First-principles data

compound  case  theory  remark  Ga 1s XPS binding energy shift (initial-state approximation) referenced to the mean of all Ga sites in the defect-free film [eV]  change in the atom's initial-state Ga 1s binding energy on introducing the defect [eV]
amorphous InGaZnO4 with a low mass density of 4.75 g cm⁻³  Ga atom (bonded to 4 O; 3.30 Å from the defect) at an O vacancy (charge 0; the missing O was bonded to 3 In; nearest metals In at 1.9 Å, In at 2.1 Å, In at 2.4 Å, Ga at 3.3 Å and Ga at 3.6 Å)  r2SCAN meta-GGA  not checked against measurements; a learned potential made the glass; with the core hole its sign may differ  0.01  -0.06